DFT results

## β-SiC, Pt substitutional on Si, 3C polytype, charge -1, spin 3/2, about Td symmetry, nucleus: Pt with 4 C at 2.07 Å, part of the defect and with the most spin
PBEsol on HSE06 geometries results
remark: transition-metal guests' couplings missed their lab check; much of the isotropic part may be the PAW potential's error; the orbital term is left out, and may be large
isotropic hyperfine interaction a_iso with platinum-195: -192 MHz